Calculated properties

Q: What does AM05 give for tetragonal Al6NbTi (No. 123) (remark: doubtful: it includes the strain energy of another functional's geometry)?
A: The energy of mixing ΔE_mix (reference states: TiAl3 and NbAl3, both in space group Pm-3m) is 0.167 meV/atom.

Q: What does HSE06 give for cubic Al12Nb3Ti (No. 229) (remark: doubtful: it includes the strain energy of another functional's geometry)?
A: The energy of mixing ΔE_mix (reference states: TiAl3 and NbAl3, both in space group Pm-3m) is -1.225 meV/atom.